MgAl₂SiN₄ [Pmn2₁] was studied in r2SCAN meta-GGA, where its incompressibility equals 199 GPa.
AlRhO₃ [R3c] was studied in HSE06 hybrid DFT, where its ΔH_f equals -2.01 eV/atom.
Within r2SCAN meta-GGA, NaC6 [P6/mmm] is found to have a rigidity modulus of 93 GPa and an E-modulus of 226 GPa.
Within the bands' velocities (r2SCAN, with PBEsol's spin-orbit correction), Sc₃Sb₂Te [Immm] is found to have a plasma frequency ω_p (r²SCAN, with any spin-orbit correction) of 3.67 eV.
Within r2SCAN meta-GGA, the (210) surface of HfTiNb2 [F-43m] is found to have a WF of 3.75 eV.
Within G0W0 from r2SCAN, Al2Te3 [Imm2] (start: r²SCAN) is found to have a minimum direct G0W0 band gap (r2SCAN starting point) of 2.20 eV and a r2SCAN-based G0W0 direct–fundamental gap difference of 0.00 eV. Experiment gives Al2Te3 (hexagonal, P63mc) a band gap of 2.2 eV.
Ba₃NiO₄ [Pmmm] was studied in r2SCAN+U, where its rigidity modulus equals 45 GPa and its E-modulus equals 117 GPa.
BaTe2O6 [Cmcm] was studied in r2SCAN+rVV10, where its ΔH_f equals -1.78 eV/atom.
BaZrTe3 [Pnma] (temperature: 600, bands: hse06, carriers: electrons, doping: 19) was studied in strained cells' levels (r2SCAN, without spin-orbit coupling), where its electron deformation potential equals 1.5 eV.
Ti₃Ru₃AsP₂ [P3] (spin-orbit: if heavy) was studied in r2SCAN meta-GGA, where its Allen-Dynes logarithmic average frequency ω_ln (r2SCAN, any SOC correction included) equals 14.1 meV, its r2SCAN London penetration depth λ_L in the clean limit, including any SOC correction equals 157 nm, its coherence length ξ of the defect-free superconductor from r2SCAN, with any correction for spin-orbit interaction equals 2 nm, its r2SCAN pairing gap variation over the Fermi surface, with spin-orbit correction if any equals 25 % and its λ_ep⟨(ħω)²⟩ in r²SCAN, including any correction for spin–orbit coupling equals 665 meV².
HfTa₃Ge₄As₃Se [P4mm] was studied in r2SCAN, with independent particles, where its k_film(365 nm) equals 2.53 and its Re(ñ) of the film at 365 nm equals 3.87.
V6Si4O17 [P1] was studied in r2SCAN+U, where its max. atomic moment equals 1.52 μB, its J_s equals 0.00 T and its E(lowest non-FM order) − E(FM) equals -33 meV per magnetic atom.